compound, space group, case, functional, ¹³C Fermi contact term a [MHz], anisotropic ¹³C HFC A_aniso (A∥ = A_iso + 2A_aniso) [MHz], Voronoi atomic spin population ρ [electrons]
diamond (carbon), -, "Mg_C–O_C, charge +2, spin 1, about C3v symmetry, nucleus: C with 3 C at 1.48 to 1.49 Å and 1 Mg at 1.87 Å, with the most spin, mean of 3 alike", DD-PBE0 on HSE06 geometries, 26.5, 24.0, 0.388
4H-silicon carbide, "P63mc, no. 186", "Ga_Si–Ga_Si, 4H polytype, charge -1, spin 1/2, on the hexagonal site of Si and the hexagonal site of Si, about Cs symmetry, nucleus: C with 4 Si at 1.87 to 1.89 Å, 2.99 Å from the atom with the most spin, mean of 2 alike", PBEsol on HSE06 geometries, 1.62, 2.90, 0.026